Q: What does rev-vdW-DF2 give for subsurface interstitial H under the Co/Si-terminated CoSi(100) surface (1.3 H atoms/nm², most stable site up to 2.15 Å deep)?
A: The z(H) − z(top atoms of clean surface) is -1.25 angstrom, the shortest H–Co distance is 1.59 angstrom and the Bader net atomic charge Q(H) is -0.23 e.

Task: estimate the rev-vdW-DF2 result for interstitial hydrogen just below the aluminum-terminated (100) surface of RuAl (most favorable subsurface site in the 2.15–4.3 Å depth range for the most weakly adsorbed atom at a coverage of 9.8 H atoms per nm² (7 per supercell), the rest left on the surface).
Answer: z(H) − z(top atoms of clean surface) -4.25 angstrom, shortest H–Ru distance 1.68 angstrom, shortest H–Al distance 1.85 angstrom, minimum separation between this H and the remaining H adatoms 4.99 angstrom and Bader net atomic charge Q(H) -0.50 e

Task: estimate the rev-vdW-DF2 result for subsurface interstitial H under the ferromagnetic Ni(111) surface (2.1 H nm⁻², minimum-energy subsurface site no deeper than 2.15 Å).
Answer: z(H) − z(top atoms of clean surface) -0.86 angstrom, shortest H–Ni distance 1.73 angstrom, Bader net atomic charge Q(H) -0.17 e and change in the slab's magnetic moment -0.7 μB

Q: What does rev-vdW-DF2 give for H(ads) on the Si-terminated (111) face of CoSi₂ (H at its most stable site, 2.0 atoms/nm²)?
A: The z(H) − z(top atoms of clean surface) is 0.86 angstrom, the shortest H–Co distance is 1.61 angstrom, the shortest H–Si distance is 1.73 angstrom and the Bader net atomic charge Q(H) is -0.38 e.

Task: estimate the rev-vdW-DF2 result for the transition state for diffusion of H into the Ni/Si-terminated NiSi(010) surface (axes b < a < c, 1.7 H atoms/nm², between its most stable site up to 2.15 Å deep and that 2.15 to 4.3 Å deep).
Answer: z(H) − z(top atoms of clean surface) -2.38 angstrom, shortest H–Ni distance 1.56 angstrom, shortest H–Si distance 1.84 angstrom and Bader net atomic charge Q(H) -0.31 e

Q: What does rev-vdW-DF2 give for the transition state for diffusion of H into the Ir(111) surface (the most weakly bound atom of an adsorbed layer of 10.3 H atoms/nm² (6 per cell), with the others left on the surface, between its most stable site on the surface and that up to 2.15 Å deep) (remark: the saddle leads to a state with another adatom moved)?
A: The z(H) − z(top atoms of clean surface) is -1.13 angstrom, the shortest H–Ir distance is 1.65 angstrom, the minimum separation between this H and the remaining H adatoms is 2.57 angstrom and the Bader net atomic charge Q(H) is -0.02 e.

Task: estimate the rev-vdW-DF2 result for subsurface H_i below the stepped Mo(321) surface (H: 1.8 at./nm², strongest-binding site 2.15–4.3 Å deep).
Answer: z(H) − z(top atoms of clean surface) -4.85 angstrom, shortest H–Mo distance 1.84 angstrom and Bader net atomic charge Q(H) -0.48 e

Q: What does rev-vdW-DF2 give for the transition state for diffusion of H into the Pt(111) surface (2.1 H atoms/nm², between its most stable site up to 2.15 Å deep and that 2.15 to 4.3 Å deep)?
A: The z(H) − z(top atoms of clean surface) is -2.27 angstrom, the shortest H–Pt distance is 1.73 angstrom and the Bader net atomic charge Q(H) is 0.01 e.

Task: estimate the rev-vdW-DF2 result for the saddle point for H migration into the Rh(111) surface (θ_H = 1.8 atoms/nm², between the lowest energy minima in the depth ranges 0–2.15 Å and 2.15–4.3 Å).
Answer: z(H) − z(top atoms of clean surface) -2.12 angstrom, shortest H–Rh distance 1.67 angstrom and Bader net atomic charge Q(H) -0.09 e